First-principles data

formula & system & functional & remark & ¹⁷O NMR quadrupolar coupling parameter C_Q [MHz] \\
\hline
amorphous InGaZnO4 of low density (5.24 g/cm³) & O atom (bonded to 2 In, 1 Ga and 1 Zn; 3.79 Å from the defect) at interstitial H (charge -1; as a hydroxyl; nearest metals Ga at 2.4 Å, Zn at 2.5 Å, Zn at 2.5 Å, In at 2.6 Å and In at 3.1 Å) & LAK on r2SCAN geometries & such values missed their lab check; a learned potential made the glass; metals trap two of the electrons, and in HSE06 such forms are almost never as stable as charge +1; includes a lasting rearrangement of the glass & 2.61 \\